First-principles data

BEEF-vdW gives the (100) surface of SnPtO4 [Cmmm] (6.5 Å film) a γ_surf of 1.17 J/m². GAM predicts that the (11-20) facet of CaCuSb [P63/mmc, hexagonal] (4.4 Å film) has a theoretical band-gap energy of 0.64 eV. vdW-DF2 predicts that a V_Bi× center in AuBi2Y [P4/mmm, tetragonal] (32-atom cell) has a DOS near EF (about ±0.4 eV) of 0.470 states/eV per atom. HISS gives the (001) surface of YCu4P2 [P42/mnm] (7.5 Å film) a DOS near EF (about ±0.2 eV) of 0.197 states/eV per atom. HSE predicts that the (010) facet of CoMo3Ni2Si3 [Imm2, orthorhombic] (6.1 Å film) has a DOS near EF (about ±0.2 eV) of 0.319 states/eV per atom. r²SCAN gives the (100) facet of O6V2W [P42/mnm, tetragonal] (9.3 Å film) a mean distance to the closest neighbouring atom of 1.869 Å, a slab thickness d between the centres of the outermost atoms of 8.925 Å and a minimum interatomic distance of 1.790 Å. WC predicts that the (110) facet of AlOTi3 [Cmcm, orthorhombic] (5.8 Å film) has a work function of 3.06 eV. WC predicts that Ga substituting for As in SrFe2PAs [I4mm] (1 in 5) has a DOS near EF (about ±0.4 eV) of 0.733 states/eV per atom. r²SCAN predicts that the (110) facet of Hf2NiTi [P4/mmm, tetragonal] (8.8 Å film) has a theoretical band-gap energy of 0.00 eV. HSE gives a (100) film of ScSnSr (about 7 Å thick (on the ordered crystal's own axes), with Mn for the outermost Sc) a magnetic moment per atom of 1.00 μB per atom. r2SCAN+D3(BJ)+SOC gives a Sb_i× center in As3Sb3Sc10 [P-62m, hexagonal] (32-atom cell) a DOS near EF (about ±0.4 eV) of 0.732 states/eV per atom. HSE predicts that an As_S center (site 1 of 4) in GaIn3S4 [P2/m, monoclinic] (1 in 16) (remark: doubtful: it includes the strain energy of another functional's geometry) has an energy of substitution of 2.19 eV. HSE predicts that a V_Pd× center (next to 2 Al, 6 Au and 5 Pd) in AlAu5Pd6 [Immm, orthorhombic] (24-atom cell, from the pure elements) (remark: doubtful: it includes the strain energy of another functional's geometry) has an E_form of 1.42 eV. r²SCAN predicts that the (10-10) facet of NiPd5 [R32, rhombohedral] (8.1 Å film) has a γ_surf of 1.70 J/m². GGA-PBEsol predicts that B6N3P2As [P3m1] has a DOS near EF (about ±0.4 eV) of 0.053 states/eV per atom. HISS gives a V_Sc× center (site 4 of 4) in Ag2CoSc6 [Amm2, orthorhombic] (27-atom cell) a DOS near EF (about ±0.4 eV) of 0.833 states/eV per atom.